DFT results

Compound; Symmetry; Method; Calculated band gap E_g [eV]
Ni3Pt5; Cmmm; r2SCAN; 0.0
ZnMnInS4 (zinc manganese indium sulfide); Imma; HSE06; 0.0
C11H14N4O9Zn; P-1; HSE06; 3.8
C15H12ClFN2O5; P-1; r2SCAN+rVV10; 2.1
NiSeO2; C2; r2SCAN+U+rVV10; 1.2
Sr3P6O6N8; P-3; GW (G0W0 from r2SCAN); 6.9
Ru2AlP; P4/mmm; HSE06; 0.0
BaSrF4 (barium strontium fluoride); I41/amd; HSE06; 8.8
C13H20BrNO2; P-1; HSE06; 4.0
C15H12S4; P21212; HSE06; 2.6
Sr2ZnAsP; Cmc21; HSE06; 1.2
intermetallic Sr4IrIn; C2/c; r2SCAN; 0.0
Li2HgI4 (lithium mercury iodide); I-42m; r2SCAN+rVV10; 2.4
SrAg2SnBr6 (strontium silver tin bromide); R-3; HSE06; 3.6
intermetallic BaPdZn2; R-3m; r2SCAN; 0.0
Hf3TaN (hafnium tantalum nitride); Pm-3m; r2SCAN; 0.0